Relaxed structures from a DFT study of these cases:
- an O vacancy with added 2 F near the interface of amorphous Al2O3 on β-Ga2O3(-201)
- an O vacancy near the interface of amorphous Al2O3 on β-Ga2O3(-201)

They can include metastable forms and reference structures, such as a clean host or a free molecule. Learned potentials proposed many of the starting structures, and made any amorphous part.

A periodic cell (Al48F2Ga60O161, charge +2), relaxed in r2SCAN:
271
Lattice="10.5862 0 0 0.3246 10.5813 0 0 0 25.3893" pbc="T T T"
Al 0.438 9.974 0.007
Ga 3.725 6.777 0.158
Ga 5.979 8.684 0.201
Ga 9.911 2.351 0.338
Ga 7.722 0.205 0.41
Ga 1.713 4.296 0.396
O 3.484 4.758 0.828
O 1.032 2.719 1.035
O 0.431 5.542 1.007
O 5.394 7.075 1.009
O 7.62 9.096 1.021
O 9.521 0.567 1.078
O 4.766 10 1.064
O 3.891 1.978 1.249
O 8.398 6.17 1.175
O 2.601 7.709 1.269
O 10.475 8.559 1.293
O 1.815 10.471 1.295
O 6.599 1.37 1.357
O 8.832 3.442 1.405
O 5.984 4.179 1.366
Ga 2.061 1.633 2.218
Ga 6.383 5.977 2.228
Ga 1.015 7.232 2.226
Ga 8.685 8.062 2.196
Ga 3.191 9.312 2.159
Ga 7.24 2.902 2.296
Ga 5.057 0.819 2.448
Ga 9.309 5.001 2.507
Ga 4.28 3.831 2.57
Ga 10.812 10.163 2.604
O 7.132 7.427 3.234
O 3.285 0.426 3.285
O 2.664 3.231 3.263
O 7.593 4.681 3.345
O 9.887 6.765 3.254
O 0.573 1.14 3.431
O 5.462 2.555 3.415
O 4.868 5.427 3.355
O 2.041 6.059 3.4
O 1.471 8.874 3.392
O 9.233 9.521 3.42
O 4.251 8.271 3.45
O 8.268 1.838 3.569
O 10.467 3.977 3.56
O 6.418 10.281 3.551
Ga 7.764 0.169 4.145
Ga 9.95 2.307 4.138
Ga 1.562 4.433 4.119
Ga 3.671 6.637 4.056
Ga 5.958 8.581 4.074
Ga 9.741 6.911 5.145
Ga 3.179 0.538 5.162
Ga 7.538 4.786 5.212
Ga 1.363 8.985 5.244
Ga 5.398 2.637 5.291
O 4.878 0.951 5.746
O 9.25 5.228 5.714
O 0.849 7.298 5.73
O 7.089 3.103 5.783
O 3.051 9.45 5.76
O 3.621 6.653 5.928
O 8.59 8.082 5.945
O 5.838 8.724 5.94
O 7.677 0.285 5.993
O 2.051 1.742 5.958
O 9.863 2.416 5.99
O 4.216 3.858 5.956
O 1.469 4.526 5.964
O 6.392 5.98 5.96
O 10.777 10.197 5.965
Ga 0.496 1.16 6.975
Ga 8.111 2.04 7.032
Ga 2.668 3.273 6.984
Ga 10.274 4.167 6.998
Ga 4.841 5.401 6.964
Ga 1.878 6.269 7.002
Ga 7.042 7.502 6.972
Ga 4.075 8.381 6.991
Ga 9.221 9.614 6.976
Ga 6.249 10.488 7.001
O 9.316 0.792 8.004
O 6.539 1.46 8.009
O 0.913 2.92 7.994
O 8.733 3.588 8.027
O 3.095 5.039 8
O 0.328 5.686 8.013
O 5.267 7.134 7.994
O 2.506 7.809 7.993
O 7.458 9.244 7.997
O 4.706 9.906 8.011
O 1.529 0.092 8.214
O 3.717 2.209 8.211
O 5.886 4.333 8.221
O 8.074 6.439 8.219
O 10.255 8.548 8.212
Ga 3.226 0.529 8.767
Ga 5.399 2.658 8.8
Ga 7.572 4.774 8.809
Ga 9.762 6.877 8.799
Ga 1.358 8.997 8.781
Ga 9.208 0.909 9.862
Ga 0.799 3.042 9.854
Ga 2.994 5.145 9.869
Ga 5.186 7.246 9.858
Ga 7.362 9.359 9.86
O 0.318 1.355 10.414
O 2.5 3.462 10.415
O 4.685 5.579 10.449
O 6.877 7.681 10.435
O 9.054 9.806 10.422
O 3.128 0.639 10.627
O 8.049 2.109 10.628
O 10.225 4.237 10.626
O 4.018 8.435 10.617
O 1.262 9.096 10.638
O 6.199 10.567 10.609
O 5.303 2.768 10.66
O 7.481 4.892 10.676
O 1.837 6.335 10.659
O 9.674 6.993 10.663
Ga 1.367 0.275 11.63
Ga 6.495 1.523 11.637
Ga 8.679 3.652 11.649
Ga 2.468 7.867 11.649
Ga 4.653 9.979 11.613
Ga 3.545 2.401 11.665
Ga 5.715 4.519 11.712
Ga 0.27 5.761 11.672
Ga 7.906 6.622 11.714
Ga 10.099 8.731 11.668
O 10.725 10.277 12.64
O 4.748 1.157 12.707
O 2.003 1.795 12.653
O 6.947 3.287 12.733
O 4.146 3.942 12.675
O 6.343 6.055 12.717
O 8.546 8.163 12.674
O 2.895 9.604 12.659
O 7.527 0.444 12.837
O 9.722 2.58 12.834
O 1.306 4.676 12.849
O 9.135 5.406 12.771
O 0.703 7.525 12.771
O 5.685 8.91 12.839
O 3.473 6.842 12.942
Ga 9.229 0.897 13.332
Ga 0.835 2.996 13.379
Ga 2.979 5.145 13.436
Ga 7.377 9.344 13.397
Ga 5.172 7.259 13.457
Al 2.824 9.71 14.421
Al 4.699 1.192 14.501
Al 6.914 3.363 14.525
Al 9.168 5.471 14.588
Al 0.591 7.618 14.575
O 6.323 1.742 14.996
O 4.479 10.136 14.953
O 8.57 3.852 15.083
O 0.218 5.954 15.111
O 2.198 8.21 15.136
O 1.324 0.209 15.155
O 9.111 0.96 15.177
O 0.764 2.888 15.212
O 5.694 4.51 15.213
O 2.906 5.027 15.247
O 7.293 9.47 15.246
O 3.556 2.285 15.342
O 8.045 6.657 15.317
O 5.36 7.352 15.306
O 10.022 8.732 15.382
Al 6.461 6.052 15.918
Al 1.895 1.696 15.987
Al 7.348 0.65 16.079
Al 4.098 3.873 16.062
Al 5.605 9.02 16.149
Al 10.538 10.328 16.142
Al 9.676 2.703 16.198
Al 1.397 5.13 16.418
Al 8.491 8.267 16.394
Al 2.388 8.27 16.924
O 5.694 0.1 17.07
O 0.137 1.334 17.119
O 8.01 2.212 17.07
O 10.524 4.148 17.173
O 8.762 10.159 17.215
O 1.562 6.749 17.334
O 6.775 8.047 17.33
O 3.988 9.005 17.256
O 2.707 4.145 17.406
O 6.972 5.221 17.391
O 2.645 1.002 17.526
O 1.069 9.395 17.464
O 5.158 3.456 17.659
O 9.349 7.182 17.68
Al 4.122 0.094 17.882
Al 7.026 3.381 18.078
Al 1.127 0.388 18.252
Al 8.266 5.914 18.35
Al 0.371 7.412 18.633
Al 3.871 4.089 18.692
Al 7.822 0.459 18.75
Al 10.266 4.08 18.901
O 8.508 4.215 18.977
Al 6.643 8.221 19.101
O 6.684 1.839 19.164
O 10.712 5.75 19.513
O 4.39 0.374 19.639
O 4.193 5.549 19.629
O 7.533 6.777 19.707
O 2.095 7.869 19.653
O 4.946 8.28 19.749
O 7.57 9.589 19.693
O 0.523 2.848 19.839
O 1.184 0.138 19.932
O 9.188 0.642 19.857
O 3.524 2.885 19.941
O 10.295 8.564 19.915
Al 3.604 7.141 20.13
Al 5.207 1.966 20.2
Al 1.998 3.079 20.808
O 5.809 3.672 20.779
Al 4.452 9.67 20.812
Al 10.617 1.261 20.877
Al 1.262 9.069 20.875
Al 9.04 9.556 20.884
Al 5.052 5.271 21.272
Al 0.339 5.854 21.257
Al 8.001 6.473 21.387
O 1.655 4.685 21.605
O 9.292 5.248 21.803
O 4.046 6.774 21.838
O 2.942 9.415 21.776
O 5.389 1.415 21.927
O 1.636 1.822 21.941
O 10.647 10.202 21.888
O 6.399 6.232 22.022
O 0.903 7.348 22.003
O 8.632 8.018 21.954
O 5.569 9.275 22.118
O 9.588 2.16 22.167
O 8.183 10.568 22.249
O 4.188 4.202 22.463
Al 6.205 0.044 22.722
Al 5.596 3.042 22.665
Al 8.937 3.699 22.774
O 7.211 3.632 22.94
Al 5.476 7.583 22.869
Al 9.347 0.579 23.148
Al 2.679 4.838 23.056
Al 3.109 9.449 23.577
Al 1.789 1.763 23.679
Al 8.62 8.247 23.723
Al 0.974 7.375 23.753
O 6.894 7.955 24.042
O 3.101 0.565 24.112
O 2.11 3.485 24.107
O 2.23 6.145 24.207
O 9.861 6.994 24.242
O 4.27 8.192 24.212
O 0.258 1.064 24.322
O 1.523 8.97 24.258
O 5.07 2.63 24.374
O 9.684 4.068 24.38
F 5.066 5.507 24.4
O 9.414 9.724 24.358
O 5.988 0.068 24.49
F 8.332 1.6 24.454
Al 4.549 1.026 25.179
Al 9.549 5.602 25.304
Al 4.95 4.05 25.354

A periodic cell (Al48F2Ga60O161), relaxed in r2SCAN:
271
Lattice="10.5862 0 0 0.3246 10.5813 0 0 0 25.3893" pbc="T T T"
Al 4.469 3.675 0.104
Ga 5.978 8.646 0.129
Ga 1.655 4.422 0.235
Ga 3.689 6.708 0.22
Ga 9.914 2.383 0.294
Ga 7.738 0.19 0.375
O 5.398 7.025 0.937
O 1.026 2.817 0.973
O 3.331 4.813 1.032
O 0.35 5.586 1.031
O 7.601 9.086 0.998
O 9.521 0.595 1.072
O 3.862 2.062 1.116
O 4.774 10.026 1.058
O 8.326 6.158 1.153
O 6.576 1.345 1.339
O 5.789 4.132 1.349
O 2.597 7.732 1.295
O 10.465 8.592 1.307
O 1.819 10.516 1.288
O 8.787 3.458 1.361
Ga 3.17 9.356 2.145
Ga 2.023 1.719 2.172
Ga 7.174 2.931 2.213
Ga 6.38 5.964 2.158
Ga 0.987 7.255 2.217
Ga 8.659 8.091 2.2
Ga 5.051 0.846 2.448
Ga 9.291 5.012 2.466
Ga 10.788 10.2 2.588
Ga 4.258 3.953 2.686
O 3.273 0.497 3.238
O 9.844 6.79 3.244
O 7.104 7.438 3.207
O 2.655 3.239 3.311
O 7.55 4.691 3.298
O 0.548 1.194 3.397
O 5.409 2.566 3.42
O 4.887 5.522 3.418
O 2.008 6.103 3.428
O 4.235 8.326 3.436
O 1.449 8.921 3.393
O 9.207 9.559 3.414
O 8.223 1.876 3.538
O 10.435 4.003 3.544
O 6.397 10.3 3.554
Ga 7.74 0.21 4.135
Ga 9.904 2.336 4.119
Ga 1.528 4.46 4.11
Ga 3.636 6.708 4.064
Ga 5.951 8.592 4.065
Ga 3.147 0.573 5.13
Ga 9.708 6.934 5.137
Ga 7.498 4.812 5.173
Ga 1.333 9.015 5.244
Ga 5.375 2.646 5.301
O 4.846 0.961 5.737
O 9.214 5.246 5.688
O 0.816 7.326 5.724
O 3.03 9.481 5.737
O 7.066 3.128 5.766
O 3.592 6.687 5.933
O 8.561 8.107 5.941
O 5.815 8.738 5.933
O 7.651 0.312 5.986
O 2.024 1.763 5.952
O 9.835 2.438 5.975
O 4.194 3.881 5.952
O 1.439 4.55 5.958
O 6.372 5.998 5.965
O 10.747 10.227 5.961
Ga 0.47 1.185 6.978
Ga 8.084 2.065 7.029
Ga 2.641 3.295 6.985
Ga 10.242 4.192 6.989
Ga 4.819 5.423 6.971
Ga 1.848 6.296 7.002
Ga 7.017 7.521 6.979
Ga 4.047 8.408 6.991
Ga 9.193 9.638 6.979
Ga 6.221 10.506 6.999
O 9.288 0.817 8.004
O 6.506 1.488 7.99
O 0.885 2.942 7.99
O 8.706 3.612 8.014
O 3.068 5.062 7.999
O 0.294 5.712 7.998
O 5.241 7.155 7.997
O 2.474 7.84 7.982
O 7.432 9.267 7.997
O 4.679 9.928 8.003
O 1.51 0.107 8.201
O 3.698 2.224 8.2
O 5.867 4.345 8.216
O 8.057 6.453 8.212
O 10.235 8.565 8.201
Ga 3.202 0.548 8.776
Ga 5.374 2.676 8.814
Ga 7.549 4.793 8.817
Ga 9.738 6.899 8.809
Ga 1.33 9.021 8.792
Ga 9.181 0.927 9.874
Ga 0.774 3.058 9.863
Ga 2.973 5.16 9.88
Ga 5.164 7.261 9.873
Ga 7.338 9.379 9.873
O 0.301 1.364 10.396
O 2.484 3.469 10.398
O 4.67 5.587 10.439
O 6.864 7.691 10.419
O 9.038 9.815 10.409
O 5.848 0.006 10.607
O 3.107 0.65 10.63
O 8.017 2.129 10.623
O 10.199 4.255 10.623
O 3.993 8.452 10.62
O 1.238 9.109 10.643
O 5.282 2.78 10.667
O 7.462 4.906 10.679
O 1.815 6.352 10.662
O 9.659 7.01 10.667
Ga 1.339 0.292 11.642
Ga 4.636 9.99 11.635
Ga 6.474 1.536 11.662
Ga 3.521 2.414 11.678
Ga 8.656 3.665 11.667
Ga 5.695 4.534 11.734
Ga 0.249 5.774 11.689
Ga 7.883 6.641 11.727
Ga 2.448 7.88 11.67
Ga 10.076 8.75 11.687
O 1.971 1.817 12.637
O 10.694 10.301 12.634
O 4.727 1.163 12.716
O 6.93 3.3 12.748
O 4.117 3.961 12.663
O 6.318 6.079 12.703
O 8.522 8.183 12.671
O 2.867 9.615 12.665
O 7.519 0.442 12.828
O 9.708 2.578 12.82
O 1.293 4.677 12.84
O 9.119 5.425 12.775
O 0.688 7.541 12.787
O 5.682 8.905 12.83
O 3.464 6.846 12.948
Ga 9.206 0.909 13.375
Ga 0.809 3.007 13.404
Ga 7.361 9.356 13.435
Ga 2.957 5.152 13.459
Ga 5.159 7.27 13.493
Al 2.799 9.715 14.437
Al 4.68 1.18 14.53
Al 6.906 3.371 14.566
Al 9.162 5.487 14.608
Al 0.586 7.621 14.611
O 4.454 10.118 14.937
O 6.31 1.741 14.987
O 1.292 0.214 15.145
O 8.575 3.868 15.07
O 0.217 5.956 15.119
O 9.09 0.965 15.205
O 0.73 2.877 15.22
O 5.683 4.535 15.189
O 2.196 8.211 15.158
O 3.511 2.277 15.317
O 2.889 5.011 15.257
O 8.029 6.654 15.341
O 5.355 7.351 15.332
O 7.287 9.457 15.268
O 10.011 8.733 15.402
Al 1.86 1.688 16.001
Al 6.449 6.035 15.957
Al 4.087 3.847 16.083
Al 7.309 0.708 16.165
Al 9.639 2.728 16.245
Al 5.599 9.024 16.174
Al 10.52 10.334 16.174
Al 8.483 8.261 16.428
Al 1.431 5.131 16.474
O 5.645 0.106 17.014
Al 2.387 8.283 16.962
O 0.132 1.343 17.141
O 7.988 2.284 17.07
O 10.562 4.151 17.195
O 8.754 10.162 17.236
O 1.557 6.764 17.349
O 3.993 9.002 17.29
O 2.751 4.177 17.45
O 6.928 5.222 17.441
O 6.771 8.06 17.365
O 2.631 0.997 17.525
O 5.131 3.351 17.534
O 1.075 9.417 17.465
O 9.361 7.144 17.697
Al 4.115 0.107 17.888
Al 1.118 0.388 18.289
Al 6.945 3.349 18.286
Al 8.281 5.858 18.337
Al 3.99 4.029 18.707
Al 0.374 7.363 18.679
Al 7.906 0.382 18.833
Al 10.333 4.063 18.932
O 8.586 4.206 18.994
O 6.702 1.643 19.108
Al 6.669 8.164 19.145
O 4.414 0.317 19.647
O 4.184 5.542 19.635
O 0.25 5.702 19.554
O 7.585 6.725 19.71
O 2.164 7.842 19.688
O 7.628 9.505 19.736
O 9.27 0.584 19.88
O 0.592 2.847 19.896
O 3.561 2.808 19.925
O 4.979 8.168 19.863
O 10.367 8.502 19.942
O 1.28 0.113 19.96
O 5.961 3.759 19.972
Al 5.276 1.957 20.131
Al 3.6 7.057 20.253
Al 4.448 9.622 20.797
Al 0.081 1.235 20.874
Al 2.098 3.068 20.854
Al 1.3 9.039 20.859
Al 9.142 9.515 20.866
Al 5.343 5.073 20.994
Al 0.488 5.791 21.298
Al 8.097 6.435 21.378
O 1.862 4.682 21.679
O 9.409 5.232 21.817
O 2.977 9.336 21.795
O 5.578 1.487 21.877
O 6.419 6.229 21.911
O 10.722 10.165 21.92
O 1.713 1.823 21.991
O 3.971 6.602 22.013
O 8.688 7.981 21.955
O 0.981 7.298 22.053
O 5.571 9.269 22.126
O 9.65 2.132 22.187
O 4.503 4.061 22.208
O 8.249 10.494 22.274
Al 6.262 0.026 22.658
Al 9 3.678 22.743
O 7.297 3.703 22.837
Al 5.503 7.537 22.831
Al 5.767 2.98 22.853
Al 3.163 5.065 22.941
Al 9.409 0.569 23.127
Al 3.122 9.399 23.577
Al 1.909 1.796 23.709
Al 8.641 8.266 23.693
Al 0.978 7.341 23.784
O 6.921 7.88 24.009
O 3.148 0.501 24.11
O 2.541 3.477 24.179
O 4.303 8.153 24.226
O 0.33 1.083 24.339
O 2.196 6.079 24.289
O 9.852 7.005 24.262
O 1.544 8.938 24.293
F 8.35 1.602 24.448
O 5.159 2.489 24.414
O 9.783 4.066 24.377
F 4.61 5.218 24.367
O 9.446 9.732 24.378
O 6.361 10.564 24.453
Al 4.595 0.909 25.162
Al 9.498 5.603 25.284
Al 0.467 10.002 25.381

A periodic cell (Al48F2Ga60O161), relaxed in r2SCAN:
271
Lattice="10.5862 0 0 0.3246 10.5813 0 0 0 25.3893" pbc="T T T"
Al 0.432 9.941 0.008
Ga 5.91 8.672 0.145
Ga 9.892 2.313 0.234
Ga 3.641 6.659 0.264
Ga 7.706 0.142 0.432
Ga 1.592 4.301 0.405
O 5.403 6.954 0.84
O 8.379 3.286 0.878
O 3.278 4.891 0.895
O 7.567 9.05 1.028
O 9.498 0.547 1.076
O 0.906 2.729 1.098
O 0.237 5.492 1.077
O 4.748 9.911 1.143
O 3.858 1.95 1.224
O 6.056 4.173 1.251
O 2.565 7.724 1.294
O 10.461 8.561 1.328
O 1.796 10.474 1.305
O 6.56 1.308 1.356
O 8.406 6.245 1.363
Ga 4.275 3.804 2.135
Ga 6.399 5.943 2.128
Ga 2.04 1.636 2.2
Ga 8.644 8.072 2.223
Ga 3.188 9.307 2.166
Ga 1.011 7.273 2.281
Ga 5.022 0.765 2.418
Ga 7.18 2.874 2.361
Ga 9.41 5.179 2.597
Ga 10.792 10.173 2.596
O 2.712 3.218 3.182
O 4.889 5.34 3.233
O 3.267 0.415 3.292
O 5.454 2.551 3.328
O 7.708 4.597 3.321
O 7.085 7.391 3.251
O 2.02 6.066 3.442
O 9.928 6.849 3.367
O 1.459 8.898 3.413
O 9.206 9.535 3.425
O 0.571 1.127 3.458
O 8.295 1.826 3.518
O 10.471 3.955 3.503
O 4.233 8.216 3.457
O 6.39 10.273 3.581
Ga 3.725 6.532 4.004
Ga 7.738 0.177 4.138
Ga 9.956 2.304 4.139
Ga 1.613 4.381 4.062
Ga 5.929 8.561 4.069
Ga 3.176 0.554 5.154
Ga 5.355 2.68 5.18
Ga 7.544 4.783 5.178
Ga 9.758 6.935 5.233
Ga 1.37 9.006 5.253
O 4.866 0.998 5.736
O 7.055 3.105 5.741
O 9.253 5.231 5.709
O 0.863 7.331 5.784
O 3.054 9.469 5.771
O 4.205 3.869 5.947
O 1.463 4.513 5.926
O 6.408 5.98 5.948
O 3.642 6.635 5.904
O 5.831 8.734 5.944
O 7.668 0.309 5.988
O 2.037 1.746 5.958
O 9.846 2.425 5.984
O 8.583 8.106 5.975
O 10.769 10.205 5.982
Ga 4.847 5.402 6.945
Ga 0.486 1.166 6.983
Ga 8.081 2.06 7.013
Ga 2.663 3.277 6.97
Ga 10.274 4.17 6.986
Ga 1.899 6.264 6.984
Ga 7.033 7.514 6.978
Ga 4.082 8.385 6.974
Ga 9.211 9.638 6.998
Ga 6.233 10.517 6.984
O 9.301 0.811 8.005
O 6.531 1.474 8.011
O 0.899 2.926 7.992
O 8.716 3.6 8.007
O 3.088 5.038 7.994
O 0.329 5.691 7.997
O 5.272 7.138 7.989
O 2.526 7.805 7.995
O 7.447 9.269 8
O 4.703 9.921 8.003
O 1.524 0.094 8.217
O 3.703 2.219 8.211
O 5.881 4.343 8.214
O 8.078 6.448 8.216
O 10.257 8.554 8.221
Ga 3.221 0.535 8.768
Ga 5.385 2.671 8.793
Ga 7.565 4.785 8.806
Ga 9.768 6.879 8.801
Ga 1.368 8.991 8.778
Ga 9.191 0.925 9.865
Ga 0.785 3.056 9.855
Ga 2.978 5.16 9.865
Ga 5.171 7.261 9.856
Ga 7.344 9.38 9.863
O 0.305 1.369 10.408
O 2.486 3.477 10.409
O 4.67 5.593 10.44
O 6.865 7.696 10.424
O 9.038 9.821 10.418
O 5.857 0.005 10.613
O 3.116 0.651 10.628
O 8.033 2.127 10.63
O 10.21 4.253 10.623
O 4.004 8.45 10.618
O 1.252 9.104 10.637
O 5.29 2.784 10.657
O 7.469 4.906 10.672
O 1.822 6.35 10.658
O 9.665 7.004 10.663
Ga 1.352 0.289 11.63
Ga 6.479 1.539 11.646
Ga 4.64 9.992 11.624
Ga 3.53 2.418 11.666
Ga 8.665 3.668 11.656
Ga 5.698 4.536 11.713
Ga 0.258 5.774 11.682
Ga 7.889 6.641 11.714
Ga 2.455 7.88 11.658
Ga 10.084 8.746 11.668
O 1.986 1.814 12.642
O 10.707 10.294 12.632
O 4.733 1.176 12.713
O 6.93 3.304 12.738
O 4.128 3.961 12.669
O 6.325 6.073 12.706
O 8.529 8.182 12.667
O 2.878 9.616 12.663
O 7.518 0.455 12.834
O 9.713 2.589 12.829
O 1.298 4.686 12.847
O 9.12 5.421 12.771
O 0.688 7.539 12.779
O 5.681 8.915 12.83
O 3.463 6.851 12.944
Ga 9.217 0.91 13.346
Ga 0.822 3.008 13.39
Ga 7.365 9.359 13.412
Ga 2.967 5.156 13.455
Ga 5.16 7.275 13.468
Al 2.802 9.729 14.431
Al 4.677 1.205 14.518
Al 6.894 3.379 14.538
Al 9.148 5.488 14.596
Al 0.575 7.633 14.594
O 4.459 10.146 14.939
O 6.306 1.754 14.999
O 1.304 0.238 15.14
O 8.556 3.867 15.073
O 0.201 5.965 15.111
O 2.18 8.226 15.147
O 9.096 0.976 15.183
O 0.749 2.909 15.217
O 5.676 4.529 15.213
O 2.89 5.04 15.261
O 8.024 6.67 15.315
O 5.341 7.367 15.313
O 7.271 9.483 15.252
O 3.535 2.303 15.352
O 10 8.743 15.391
Al 6.446 6.069 15.935
Al 1.868 1.706 16.006
Al 7.317 0.664 16.112
Al 4.079 3.888 16.096
Al 9.655 2.721 16.209
Al 5.576 9.044 16.163
Al 10.513 10.343 16.164
Al 1.379 5.142 16.44
Al 8.477 8.277 16.422
Al 2.361 8.297 16.95
O 5.658 0.114 17.058
O 0.126 1.36 17.12
O 7.991 2.24 17.062
O 10.502 4.16 17.182
O 8.739 10.18 17.222
O 1.531 6.769 17.334
O 6.761 8.05 17.332
O 3.966 9.031 17.259
O 2.679 4.165 17.428
O 6.954 5.222 17.396
O 1.055 9.436 17.442
O 2.623 1.018 17.538
O 5.12 3.483 17.662
O 9.331 7.163 17.698
Al 4.109 0.124 17.917
Al 6.996 3.374 18.098
Al 1.097 0.401 18.277
Al 8.237 5.91 18.362
Al 3.843 4.093 18.721
Al 0.354 7.382 18.674
Al 7.829 0.501 18.811
Al 10.257 4.073 18.916
O 8.5 4.223 18.988
Al 6.645 8.231 19.11
O 6.658 1.87 19.172
O 0.177 5.711 19.543
O 2.132 7.863 19.641
O 4.39 0.416 19.668
O 4.205 5.543 19.655
O 7.503 6.766 19.724
O 4.948 8.321 19.723
O 7.579 9.587 19.684
O 9.208 0.624 19.848
O 0.513 2.836 19.847
O 1.227 0.117 19.941
O 10.33 8.52 19.921
O 3.512 2.908 19.984
Al 3.642 7.15 20.119
Al 5.23 2.03 20.265
Al 1.981 3.045 20.823
Al 9.081 9.534 20.835
Al 4.425 9.696 20.81
Al 10.597 1.216 20.859
O 5.824 3.693 20.914
Al 1.268 9.043 20.862
Al 5.061 5.273 21.329
Al 0.391 5.816 21.291
Al 8.017 6.441 21.398
O 1.711 4.637 21.676
O 9.317 5.203 21.801
O 4.113 6.835 21.808
O 2.94 9.411 21.799
O 8.661 7.979 21.935
O 10.661 10.162 21.884
O 5.411 1.446 21.988
O 1.649 1.788 21.951
O 0.93 7.308 22.035
O 6.433 6.212 22.088
O 5.565 9.307 22.093
O 9.599 2.11 22.177
O 8.185 10.503 22.247
Al 6.215 0.041 22.737
Al 5.693 3.092 22.705
O 4.338 4.375 22.749
Al 9.041 3.661 22.782
Al 5.496 7.63 22.831
Al 9.347 0.515 23.121
O 7.349 3.51 23.241
Al 2.699 4.74 23.181
Al 3.13 9.435 23.598
Al 1.795 1.713 23.679
Al 8.625 8.228 23.691
Al 0.953 7.345 23.78
O 6.893 8.018 23.999
O 3.153 0.577 24.119
O 2.117 3.392 24.175
O 2.185 6.099 24.244
O 4.278 8.159 24.208
O 0.261 1.02 24.328
O 9.835 6.968 24.27
O 1.539 8.943 24.281
F 8.293 1.446 24.406
O 9.876 4.02 24.355
O 9.444 9.668 24.358
O 5.946 0.019 24.511
O 5.448 2.658 24.476
F 7.587 5.335 24.726
Al 4.633 1.186 25.125
Al 6.895 3.653 25.061
Al 9.327 5.558 25.267
